mBEEF gives a neutral Mg vacancy (site 4 of 4) in Mg7In4Sn [P-3m1] (48-atom cell) a density of states within about 0.4 eV of the Fermi level of 0.354 states/eV per atom.

PBEsol predicts that a substitutional Zn impurity at the Ni site in Heusler Ni2LiGe [Fm-3m] (substituted fraction x = 1/16) has a density of states within about 0.4 eV of the Fermi level of 0.551 states/eV per atom.

HSE06 predicts that Nb4Ta2As3P3 [Imm2] has a density of states within about 0.4 eV of the Fermi level of 0.142 states/eV per atom.

HSE06 gives Ag2AuPt [Pmm2] a density of states within about 0.4 eV of the Fermi level of 0.265 states/eV per atom.

r²SCAN+rVV10 predicts that Zr4NiGa [I422] has a density of states within about 0.4 eV of the Fermi level of 1.054 states/eV per atom.

PBEsol predicts that a substitutional Li impurity at the Cu site in Cu4Y3Si4 [C2/m] (substituted fraction x = 1/12) has a density of states within about 0.4 eV of the Fermi level of 0.249 states/eV per atom.

SG4 predicts that neutral Ga on the Sc site (next to 3 C) in Ga2Sc4CN [P-3m1] (32-atom simulation cell) has a density of states within about 0.4 eV of the Fermi level of 0.533 states/eV per atom.

HSE06 predicts that a substitutional Tl impurity at the Al site in Al2Zn4Ca [I4/mmm] (substituted fraction x = 1/8) has a density of states within about 0.4 eV of the Fermi level of 0.339 states/eV per atom.

AM05 gives InPd4La2Ge3 [P-4m2] a density of states within about 0.4 eV of the Fermi level of 0.598 states/eV per atom.

r2SCAN predicts that the neutral Zr vacancy (next to 1 B and 5 N) in Zr5BN4 [I4/m] (30-atom simulation cell) has a density of states within about 0.4 eV of the Fermi level of 0.215 states/eV per atom.

MS1 gives a substitutional Ta impurity at the In site in Bi2Te3-type indium sesquitelluride (Ta doping level: 25%) a density of states within about 0.4 eV of the Fermi level of 0.498 states/eV per atom.

PBEsol predicts that Cl substituting for B in La3Rh9B2Sb [P-3m1] (1 in 4) has a density of states within about 0.4 eV of the Fermi level of 0.622 states/eV per atom.

r2SCAN predicts that the neutral Pt vacancy (site 1 of 5) in PdPt14Ru [P4/mmm] (32-atom simulation cell) has a density of states within about 0.4 eV of the Fermi level of 1.354 states/eV per atom.

r2SCAN predicts that a substitutional B impurity at the C site (site 4 of 4) in VTa7C8 [P-1] (substituted fraction x = 1/16) has a density of states within about 0.4 eV of the Fermi level of 0.334 states/eV per atom.

r2SCAN predicts that the neutral Ta vacancy (next to 8 Ta) in RhTa5 [Cmmm] (36-atom simulation cell) has a density of states within about 0.4 eV of the Fermi level of 0.770 states/eV per atom.

PBEsol predicts that the neutral B vacancy (site 2 of 3) in MoNbTa2B4 [Amm2] (24-atom simulation cell) has a density of states within about 0.4 eV of the Fermi level of 0.247 states/eV per atom.

HSE06 gives Cu2C3S3 [P-1] a density of states within about 0.4 eV of the Fermi level of 0.129 states/eV per atom.

HSE06 gives a substitutional Ag impurity at the Ta site (3-fold site) in TaN (tantalum(III) nitride) [P-62m] (Ag doping level: 5.56%) a density of states within about 0.4 eV of the Fermi level of 0.156 states/eV per atom.

LDA gives a substitutional Pb impurity at the Al site in MnAl (manganese aluminum) [P4/mmm] (substituted fraction x = 1/16) a density of states within about 0.4 eV of the Fermi level of 0.636 states/eV per atom, a spin polarisation near the Fermi level of -38.31 %, a net spin moment of the cell of 35.61 μB and a largest spin moment on one atom of 2.300 μB.

PBEsol predicts that a substitutional Fe impurity at the Ru site in Ru2CaBGe2 [P4/mmm] (substituted fraction x = 1/8) has a density of states within about 0.4 eV of the Fermi level of 0.401 states/eV per atom.

optPBE-vdW gives Na substituting for Nb (site 1 of 3) in 4H-NbSe2 [P-6m2] (1 in 16) (remark: doubtful: the cells may differ in a second way, such as a distortion that only some of them made, so their differences needn't come from the stated change) a density of states within about 0.4 eV of the Fermi level of 0.693 states/eV per atom.

r²SCAN+rVV10 predicts that a substitutional Mn impurity at the Ta site in AlTa2C MAX phase (substituted fraction x = 1/16) has a density of states within about 0.4 eV of the Fermi level of 0.303 states/eV per atom, a spin polarisation near the Fermi level of 6.75 %, a net spin moment of the cell of 3.497 μB and a largest spin moment on one atom of 3.306 μB.

r2SCAN gives Pt4Ta4Si3Ge [Cm] a density of states within about 0.4 eV of the Fermi level of 0.309 states/eV per atom, a shear modulus (Hill average) of 85.91 GPa, a Young's modulus (Hill average) of 226.2 GPa, an energy of mixing from TaPtGe and TaPtSi in the P21/m structure of 5.499 meV/atom, a Poisson's ratio (Hill average) of 0.316 and a longitudinal speed of sound in a polycrystal of 4.660 km/s.

r2SCAN gives a substitutional In impurity at the Al site in Al3Cu3Ni2 [P-62m] (substituted fraction x = 1/9) a density of states within about 0.4 eV of the Fermi level of 0.289 states/eV per atom.

r²SCAN+SOC predicts that the neutral Mo vacancy (site 2 of 4) in Mo15Ta [Pm-3m] (32-atom simulation cell) has a density of states within about 0.4 eV of the Fermi level of 0.574 states/eV per atom.

HSE06 gives a substitutional Zn impurity at the In site (next to 2 Ir) in In4IrSr [Pmma] (substituted fraction x = 1/16) a density of states within about 0.4 eV of the Fermi level of 0.275 states/eV per atom.

PBEsol predicts that a substitutional Sr impurity at the Rb site in RhRb2F6 [P-3m1] (substituted fraction x = 1/6) has a density of states within about 0.4 eV of the Fermi level of 0.640 states/eV per atom, a spin polarisation near the Fermi level of -39.36 %, a net spin moment of the cell of 2 μB and a largest spin moment on one atom of 0.406 μB.

r²SCAN+rVV10 predicts that a substitutional vanadium impurity at the Ni site (8-fold site) in Ni5Si3 [P63/mcm] (substituted fraction x = 1/20) has a density of states within about 0.4 eV of the Fermi level of 0.366 states/eV per atom.

r2SCAN gives a substitutional Sb impurity at the Cr site (site 2 of 2) in AuCr4GeC2 [P-6m2] (substituted fraction x = 1/16) (remark: doubtful: the cells may be in different spin or electronic states, so their differences needn't come from the stated change) a density of states within about 0.4 eV of the Fermi level of 0.514 states/eV per atom and a net spin moment of the cell of 18.8 μB.

r²SCAN+rVV10 predicts that Cl substituting for Se (site 1 of 3) in TaW3S2Se6 [Pmm2] (1 in 12) has a density of states within about 0.4 eV of the Fermi level of 0.255 states/eV per atom.

r2SCAN gives Ti substituting for Sc (site 1 of 3) in YSc3Cu4 [P4/mmm] (1 in 12) a density of states within about 0.4 eV of the Fermi level of 0.731 states/eV per atom.

r2SCAN predicts that a substitutional W impurity at the Sc site in Ag3Sc2Mg2 [R-3m] (substituted fraction x = 1/8) has a density of states within about 0.4 eV of the Fermi level of 0.604 states/eV per atom.